compound & case & functional & remark & result \\
\hline
first transition state in the aqueous oxidation of the Si-Si bond of SiH2-Si on an edge of a ten-atom cage cut from silicon and capped with H, as on a (100) face (a cluster model of silicon) by H2O2 with F⁻ & 3 further explicit waters, etchant at 1 mol/L, its parts already together, multistep oxidation; at this point: Si-O forms and 2 H transfers & ωB97M-V/SMD//B3LYP-D4 & - & Si(central)–Si(leaving) Wiberg index 0.85; central Si atomic charge (IAO) 0.41 e; IAO atomic charge on the departing Si atom -0.05 e; Si-O WBO (bond being formed) 0.21 \\
a-GaZnO (Ga:Zn = 1:2) & O atom (bonded to 3 Ga; 2.61 Å from the defect) at interstitial H (charge -1; as H on metal; nearest metals Zn at 1.7 Å, Ga at 1.7 Å, Zn at 2.7 Å, Zn at 3.0 Å and Zn at 3.1 Å) & r2SCAN & not checked against measurements; a learned potential made the glass; usually not the lowest form at this charge; without the cell's charged background, about 0.2 eV higher per unit of positive charge; with the core hole its sign may differ & O 1s BE shift (initial state only) vs. mean O BE of the defect-free film -0.02 eV; initial-state chemical shift of the O 1s XPS binding energy from the same atom's defect-free value 0.17 eV \\
bare TiN (100) substrate & Si atom (in H2ISi; bonded to 2 H and I, and to Ti of the surface) of the adsorbed product of the step SiH2I2 → SiH2I* + I*, adsorbate coverage of 0.86 per nm² & PBEsol ΔSCF on r2SCAN+rVV10 geometries & its lab check passed, but had no case like this; the program warned about the relaxation's electronic state; the product may have lower forms & Si 2p3/2 core-level binding energy (CLBE, Fermi-level reference, aligned to one measured peak) 100.18 eV \\
hydroxyl-terminated α-Al$_{2}$O$_{3}$(0001) at a bridging OH coverage of 15.3 nm⁻² & O atom (bonded to C and In; accepting an H bond from O; one of 6 alike) of intact adsorbed In(acac)3, adsorbate coverage of 0.73 per nm² & HSE06 ΔSCF on r2SCAN+rVV10 geometries & not checked against measurements & core-level O 1s binding-energy shift (relative to O bonded to C and In in gaseous In(acac)3) -0.92 eV \\